Calculated properties

formula; symmetry; system; method; remark; result
CdIn2SnSb4; Cm, monoclinic; +1.5% biaxial strain in the (001) plane, other dimensions held; r²SCAN; doubtful; density of states within about 0.2 eV of the Fermi level 0.027 states/eV per atom
FeZrPTe2; -; sheet; DFT-LDA; doubtful; density of states within about 0.2 eV of the Fermi level 0.510 states/eV per atom
ordered Ti0.5Hf0.5C; P3m1, trigonal; -; GGA-PBEsol; -; density of states within about 0.2 eV of the Fermi level 0.108 states/eV per atom
ordered NiGe0.25Si0.75; R3, rhombohedral; -0.5% biaxial strain in the (0001) plane; r²SCAN; -; "density of states within about 0.2 eV of the Fermi level 0.313 states/eV per atom; energy relative to the unstrained cell 0.509 meV/atom; mean in-plane stress, positive in tension -1.372 GPa"
AgSn4; P-6m2; -; RPBE; doubtful; density of states within about 0.2 eV of the Fermi level 0.401 states/eV per atom
Rb3Sr; Pm-3m, cubic; -; PBEsol+SOC; -; "density of states within about 0.2 eV of the Fermi level 1.102 states/eV per atom; mean Fermi velocity 4.665 10⁵ m/s"
ZrNb5; P2/m; +0.75% uniaxial strain along [010]; r²SCAN; -; density of states within about 0.2 eV of the Fermi level 1.401 states/eV per atom
CoNiSi2; P4/mmm, tetragonal; -; DFT-LDA; -; density of states within about 0.2 eV of the Fermi level 0.496 states/eV per atom
TiCrCo4; F-43m, cubic; -1.5% biaxial strain in the (001) plane; GGA-PBEsol; -; "density of states within about 0.2 eV of the Fermi level 1.512 states/eV per atom; spin polarisation near the Fermi level -10.84 %; largest spin moment on one atom 2.526 μB"
Ni2In3; P-3m1, trigonal; at 8 GPa; GGA-PBEsol; -; density of states within about 0.2 eV of the Fermi level 0.312 states/eV per atom
Ag2CuSn; I-4m2, tetragonal; -; r2SCAN+D3(BJ); -; density of states within about 0.2 eV of the Fermi level 0.247 states/eV per atom
Zr2AlC MAX phase; P6_3/mmc, hexagonal; -3% biaxial strain in the (0001) plane, other dimensions held; r2SCAN+rVV10; -; density of states within about 0.2 eV of the Fermi level 0.338 states/eV per atom
Pb3Ge2Si; P3m1, trigonal; -; DFT-LDA; -; "density of states within about 0.2 eV of the Fermi level 0.089 states/eV per atom; shear modulus (Hill average) 28.53 GPa; Young's modulus (Hill average) 71.74 GPa; elastic constant C11 92.37 GPa; elastic constant C12 31.24 GPa; elastic constant C13 24.94 GPa"
ZrNbTa2Si2; Amm2, orthorhombic; at 6 GPa; LAK; -; density of states within about 0.2 eV of the Fermi level 0.605 states/eV per atom
YReOs2Si2; Cmmm, orthorhombic; -; GGA-PBE; doubtful; density of states within about 0.2 eV of the Fermi level 0.722 states/eV per atom
ordered Sn0.25Ge0.375Si0.375; Cm, monoclinic; -; rSCAN; -; density of states within about 0.2 eV of the Fermi level 0.025 states/eV per atom